Calculated properties

| Formula | Space group | Case | Method | Result |
|---|---|---|---|---|
| Ba2P3 | P21/c | - | r2SCAN+rVV10 | average volume per atom 28 Å³/atom |
| CoNbB₄ | P6/mmm | - | r²SCAN | volume-normalised absorption cross-section of a small spherical particle in water over 400–700 nm 13 μm²/μm³; volume-normalised absorption cross-section of a small spherical particle in water over 700–1350 nm 4.3 μm²/μm³ |
| IrCa₂Si₂ | C2/m | Ir-193 Mossbauer data | r²SCAN | Ir Mössbauer isomer shift with respect to iridium metal 0.31 mm/s |
| CaLaFeMoO6 | Pc | - | r2SCAN+U | NV (300 K) 1.9e+20 per cm³; separation of the two highest valence bands in the VBM spin channel 0.00 eV; energy separation between the spin-up and spin-down valence-band maxima 1.22 eV |
| C₁₆H₁₂N₂O₄PbS | P1̄ | - | r2SCAN+rVV10 | elastic shear modulus 7.8 GPa; elastic modulus (E) 20.5 GPa; Poisson's coefficient ν 0.32; mass density 2.47 g/cc; bulk modulus (K) 17.6 GPa; universal elastic anisotropy index 1.9 |
| AgBa₄Sb₃O₁₂ | Im3̄m | - | r²SCAN | mean atoms-in-molecules (AIM) charge on Ag 0.82 e; mean atoms-in-molecules (AIM) charge on Ba 1.61 e; mean atoms-in-molecules (AIM) charge on Sb 2.94 e; mean atoms-in-molecules (AIM) charge on O -1.34 e |
| Pd₂Fe₂ZrHf₂As₄ | Pm | - | r²SCAN | 4d orbital population per Pd atom (occupied states) 9.2; occupied Pd 4d band center relative to the Fermi level -3.71 eV; 4s orbital population per As atom (occupied states) 1.5; occupied As 4s band center relative to the Fermi level -12.14 eV; 4p orbital population per As atom (occupied states) 3.8; occupied As 4p band center relative to the Fermi level -4.22 eV |
| GaInCu₂Pd₂Ti₂ | P4̄m2 | - | r²SCAN | Im ε_inter at ħω = 0.5 eV 16; Im ε_inter at ħω = 0.75 eV 29; Im ε_inter at ħω = 1 eV 43; Im ε_inter at ħω = 1.25 eV 32; Im ε_inter at ħω = 1.5 eV 22; Im ε_inter at ħω = 2 eV 13 |
| RuBrCl2 | Ama2 | - | HSE06 | calculated bandgap 0.0 eV |
| Er₃SiO₁₀Se₂F | Pnna | - | r²SCAN | hole effective mass along [100] 3.0 m0; mh* along c 8.3 m0; m*h,b 34 m0 |
| U2Rh2In | P4/mbm | - | r²SCAN | electric field gradient (EFG) Vzz at rhodium nuclei -13.0 ×10²¹ V/m²; EFG asymmetry parameter η at the Rh site 0.52; electric field gradient (EFG) Vzz at indium nuclei 7.69 ×10²¹ V/m²; EFG asymmetry parameter η at the In site 0.00; size of the In NMR quadrupolar coupling CQ 143 MHz; highest ν_NQR(In) 23.9 MHz |
| CuBaBr₅ | C2/c | - | HSE06 | calculated minimum direct energy gap 1.14 eV; bandgap calculated with spin–orbit coupling (SOC) 0.60 eV |
| Fe₂VSc | P4/mmm | - | r²SCAN | shortest V–Fe bond length 2.54 Å; shortest Sc–Fe bond length 2.80 Å |
| RhIrGe2 | P21/m | - | r²SCAN | electronic DOS at the Fermi energy 0.48 per eV per atom |
| Ru₂NiScB | P4/mmm | - | r²SCAN | average volume per atom 13 Å³/atom |
| FeTiMoO6 | P42nm | - | r2SCAN+U | 3d orbital population per Fe atom (occupied states) 6.1; Fe 3d-band center vs. VBM (occupied states) -3.74 eV; 3d orbital population per Ti atom (occupied states) 1.9; Ti 3d-band center vs. VBM (occupied states) -4.65 eV; 4d orbital population per Mo atom (occupied states) 3.3; Mo 4d-band center vs. VBM (occupied states) -5.71 eV |